Calculated properties

pristine Co(0001), MoCl5 adsorbed on a full inhibitor layer of butanal (bound by butanal → C4H7O* + ½ H2; 6.1 per nm²), 1.47 nm² supercell by rev-vdW-DF2//r2SCAN+rVV10 (remark: not checked against measurements; the adsorbed precursor is ionized, so this holds only at about one per cell) -> molecular E_ads, negative for exothermic adsorption -0.87 eV
amorphous HfO2 with 6.7 OH per 100 Å² of surface, reaction [C6H5FN]* + HfCl4 → Cl* + [C6H5FN]HfCl3 at a full inhibitor layer of FC6H4NH2 (bound by FC6H4NH2 + OH* → C6H5NF* + H2O; 3.3 per nm²), 1.19 nm² supercell by HSE06-D3(BJ)//r2SCAN+rVV10 (remark: not checked against measurements; one patch of a glass that a learned potential made) -> reaction energy from the separated reactants to the separated products 0.04 eV
bare cubic TaN(100), distorted versus amorphous SiO2 with 4.1 OH per nm², initial uptake of bis(ethylbenzene)molybdenum with no inhibitor, at 10 Pa precursor by transition-state theory on r2SCAN+rVV10 (no better than guessing on published processes) (remark: this method missed its lab check on sticking probabilities; first steps on ideal surfaces, not a film's selectivity; one patch of a glass that a learned potential made; the limits are for a further step that takes 1 s or no time; the slab has a lower form; this approach missed its lab check on selectivity; uptake on SiO2 is rough; uptake on TaN(100) may be too high) -> lower-bound estimate of the decadic logarithm of the uptake-rate ratio of TaN(100) to SiO2 at 150 °C 5.9, lower-bound estimate of the decadic logarithm of the uptake-rate ratio of TaN(100) to SiO2 at 250 °C 5.9, lower-bound estimate of the decadic logarithm of the uptake-rate ratio of TaN(100) to SiO2 at 350 °C 5.9, upper limit of the base-10 logarithm of the uptake rate on TaN(100) relative to SiO2 at 150 °C 7.4, upper limit of the base-10 logarithm of the uptake rate on TaN(100) relative to SiO2 at 250 °C 9.7, upper limit of the base-10 logarithm of the uptake rate on TaN(100) relative to SiO2 at 350 °C 11.3
clean TiN(100), reaction MoO2Cl2 → MoO2Cl* + Cl* at a full inhibitor layer of 1,3-diisopropylimidazol-2-ylidene (bound by IiPr → C9H15N2* + ½ H2; 1.7 per nm²), less one molecule per cell,, 1.78 nm² supercell by r2SCAN+rVV10 (remark: not checked against measurements; its electronic state is in doubt) -> TS energy relative to separated reactants -4.25 eV, Ea from the adsorbed state 0.89 eV, shift of the transition-state energy by the inhibitor, inhibited less uninhibited surface, each at its best site -0.30 eV, ΔE_rxn (separated reactants → adsorbed products) -4.56 eV
bare Cu(110), reaction [C6H5N]H* + Hf(NMe2)4 → [C6H5N]Hf(NMe2)3* + HNMe2 (Hf(NMe2)4 = tetrakis(dimethylamido)hafnium) at a full inhibitor layer of aniline (bound by aniline → C6H6N* + ½ H2; 3.7 per nm²), less one molecule per cell,, 1.08 nm² cell, gas at 10 Pa by transition-state theory on r2SCAN+rVV10 (remark: not checked against measurements; with estimated vibrations) -> log10 of the prefactor of the reaction from the adsorbed state in s⁻¹ at 250 °C 13.1, log10 of the first-order rate constant for reaction of the adsorbed species, in s⁻¹, at 250 °C 2.2
bare Pnma-NiSi(010) (b < a, c), MoF6 adsorbed, 1.13 nm² supercell by transition-state theory on optB88-vdW//r2SCAN+rVV10 (remark: not checked against measurements; a lower, reacted state exists; the adsorbed molecule has a nearly broken bond; the slab has a lower form) -> kB T² d ln k_des/dT for molecular desorption at 250 °C 2.67 eV, log10[k_des,mol (s⁻¹)] at 150 °C -16.0, log10[k_des,mol (s⁻¹)] at 250 °C -9.9, log10[k_des,mol (s⁻¹)] at 350 °C -5.8, log10[k_des,mol (s⁻¹)] at 450 °C -2.9
amorphous SiO2 with 4.1 OH per nm², reaction [C6H5O]* + MoCl5 → Cl* + [C6H5O]MoCl4 at a full inhibitor layer of phenol (bound by phenol + OH* → C6H5O* + H2O; 4.1 per nm²), less one molecule per cell,, 1.45 nm² cell by optB88-vdW//r2SCAN+rVV10 (remark: not checked against measurements; one patch of a glass that a learned potential made; the slab has a lower form) -> ΔE_rxn (separated reactants → adsorbed products) -0.72 eV, reaction energy from the separated reactants to the separated products 0.51 eV
pristine W(110), triethylaluminium adsorbed on a full inhibitor layer of butanethiol (bound by BuSH → C4H9S* + ½ H2; 6.1 per nm²), less one molecule per cell,, 10 Pa gas pressure, 1.48 nm² cell by transition-state theory on rev-vdW-DF2//r2SCAN+rVV10 (remark: not checked against measurements; its electronic state is in doubt; the reference layer relaxed to a lower form; with estimated vibrations) -> log10(θ) at adsorption-desorption equilibrium for the intact molecule, 250 °C, reactions ignored -9.4